Calculated properties

Crystal & Symmetry & Method & Remark & Result \\
\hline
YIr2Si2 & P4/nmm & r²SCAN+rVV10 & - & work of adhesion to sapphire(0001) (r2SCAN+rVV10) 2.82 J m-2; r2SCAN+rVV10 adhesion-to-cohesion ratio on (0001) sapphire 0.67 \\
ZrNBr on HfNBr & - & r²SCAN+rVV10 with HSE06 band edges & this method failed a lab check: barrier for holes & valence band offset E_v(HfNBr) − E_v(ZrNBr) 0.0149 eV \\